Calculated properties

Crystal	Space group	Functional	Result	experiment
Ta2SiO7	P21	DFT-PBE	ρ 6.04 g/cm3; E_compound − E_competing phases 13 meV atom⁻¹; cohesive energy E_c 7.08 eV atom⁻¹	-
LiMnF4	P21/c	r2SCAN+U	ρ 3.50 g/cm3; E_compound − E_competing phases -35 meV atom⁻¹	-
VReNi3Si	R3m	DFT-r2SCAN	ρ 10.62 g/cm3; E_compound − E_competing phases 79 meV atom⁻¹; cohesive energy E_c 5.50 eV atom⁻¹; density of states at the Fermi level 0.69 per eV per atom	-
WCl3	C2/m	r2SCAN+U+rVV10	ρ 5.00 g/cm3	-
Na4CoS4	P-421c	DFT-r2SCAN	ρ 2.33 g/cm3; E_compound − E_competing phases 118 meV atom⁻¹; cohesive energy E_c 3.22 eV atom⁻¹	-
NaScS2	R-3m	DFT-r2SCAN	ρ 2.73 g/cm3; cohesive energy E_c 4.77 eV atom⁻¹	-
Ti4Ni3Rh	Im-3m	DFT-r2SCAN	ρ 7.10 g/cm3; E_compound − E_competing phases 83 meV atom⁻¹; cohesive energy E_c 5.20 eV atom⁻¹; density of states at the Fermi level 1.25 per eV per atom	-
SnTaO2F3	P-1	r2SCAN+rVV10	ρ 5.66 g/cm3; E_compound − E_competing phases 73 meV atom⁻¹; cohesive energy E_c 5.72 eV atom⁻¹	-
Sc3BeAl3Si2	P-62m	DFT-r2SCAN	ρ 3.15 g/cm3; E_compound − E_competing phases 27 meV atom⁻¹; cohesive energy E_c 4.59 eV atom⁻¹; density of states at the Fermi level 0.42 per eV per atom	-
Ni2PtH5	I-4m2	DFT-r2SCAN	ρ 9.88 g/cm3; cohesive energy E_c 3.19 eV atom⁻¹; density of states at the Fermi level 0.191 per eV per atom	-
Co3Rh5	P4/mmm	DFT-r2SCAN	ρ 11.08 g/cm3; cohesive energy E_c 5.15 eV atom⁻¹; density of states at the Fermi level 0.93 per eV per atom	-
BeMnCl4	Cmcm	r2SCAN+rVV10	ρ 2.75 g/cm3; E_compound − E_competing phases 44 meV atom⁻¹; cohesive energy E_c 3.74 eV atom⁻¹	-
Zn3PI3	C2221	DFT-PBE	ρ 4.62 g/cm3; E_compound − E_competing phases -4 meV atom⁻¹; cohesive energy E_c 2.01 eV atom⁻¹	Zn3PI3 (disordered defect zincblende, F-43m): density = 4.87 g/cm³
Ca2FeIrO6	C2/m	DFT-r2SCAN	ρ 6.19 g/cm3; E_compound − E_competing phases 29 meV atom⁻¹; cohesive energy E_c 5.37 eV atom⁻¹; density of states at the Fermi level 0.36 per eV per atom	-
Ti3W2O11Cl2	P21	DFT-r2SCAN	ρ 4.70 g/cm3; E_compound − E_competing phases 32 meV atom⁻¹; cohesive energy E_c 6.19 eV atom⁻¹	-
PmH3	Fm-3m	DFT-r2SCAN	ρ 6.40 g/cm3; E_compound − E_competing phases 56 meV atom⁻¹; density of states at the Fermi level 0.05 per eV per atom	-
Cs2NiI4	I4/mmm	r2SCAN+rVV10	ρ 4.78 g/cm3; cohesive energy E_c 2.89 eV atom⁻¹	-
YMgGa	P4/nmm	DFT-PBE	ρ 4.37 g/cm3; E_compound − E_competing phases 78 meV atom⁻¹; cohesive energy E_c 3.21 eV atom⁻¹; density of states at the Fermi level 0.62 per eV per atom	-
LaScGe3	P63/mmc	DFT-r2SCAN	ρ 5.99 g/cm3; E_compound − E_competing phases 28 meV atom⁻¹; cohesive energy E_c 4.71 eV atom⁻¹; density of states at the Fermi level 0.51 per eV per atom	-
LiOsWO6	P-31c	DFT-r2SCAN	ρ 8.49 g/cm3; cohesive energy E_c 5.70 eV atom⁻¹	-
HfO2	P-62m	DFT-r2SCAN	ρ 11.92 g/cm3; E_compound − E_competing phases 151 meV atom⁻¹; cohesive energy E_c 7.67 eV atom⁻¹	HfO2 (phase not stated): density = 10.108 g/cm³ (X-ray diffraction), cohesive energy = 7.815 eV per atom (heats of formation)
ReF4	Fdd2	r2SCAN+rVV10	ρ 6.70 g/cm3; E_compound − E_competing phases -10 meV atom⁻¹; cohesive energy E_c 4.52 eV atom⁻¹	ReF4 (phase not stated): density = 7.49 g/cm³
Ba2PtCl2	P-3m1	DFT-PBE	ρ 5.32 g/cm3; E_compound − E_competing phases 130 meV atom⁻¹; cohesive energy E_c 4.20 eV atom⁻¹	-
TiV2Ni4Pd3	Cm	DFT-r2SCAN	ρ 9.15 g/cm3; E_compound − E_competing phases 123 meV atom⁻¹; cohesive energy E_c 4.77 eV atom⁻¹; density of states at the Fermi level 0.51 per eV per atom	-
YbCuBi	P63mc	DFT-PBE	ρ 10.37 g/cm3; E_compound − E_competing phases 40 meV atom⁻¹; cohesive energy E_c 3.03 eV atom⁻¹; density of states at the Fermi level 0.26 per eV per atom	-
Cs2FeCrS4	C2	r2SCAN+rVV10	ρ 3.60 g/cm3; E_compound − E_competing phases 13 meV atom⁻¹; cohesive energy E_c 3.98 eV atom⁻¹	-
La2SiAs3	Ibam	DFT-r2SCAN	ρ 5.93 g/cm3; cohesive energy E_c 4.33 eV atom⁻¹; density of states at the Fermi level 0.65 per eV per atom	-
Nb5Al3B	P63/mcm	DFT-r2SCAN	ρ 6.46 g/cm3; E_compound − E_competing phases 15 meV atom⁻¹; cohesive energy E_c 5.93 eV atom⁻¹; density of states at the Fermi level 0.40 per eV per atom	-
Sr4Cr3O7	Immm	DFT-r2SCAN	ρ 5.22 g/cm3; cohesive energy E_c 5.28 eV atom⁻¹	-
Co2(TeO3)Cl2	P21/m	r2SCAN+U+rVV10	ρ 4.59 g/cm3	-
CuAuS	Fddd	DFT-r2SCAN	ρ 9.19 g/cm3; E_compound − E_competing phases 133 meV atom⁻¹; cohesive energy E_c 3.49 eV atom⁻¹; density of states at the Fermi level 0.02 per eV per atom	-
LiBH4	P63mc	DFT-r2SCAN	ρ 0.76 g/cm3; E_compound − E_competing phases 45 meV atom⁻¹; cohesive energy E_c 3.18 eV atom⁻¹	LiBH4 (phase not stated): density = 0.66 g/cm³ (298 K, orthorhombic)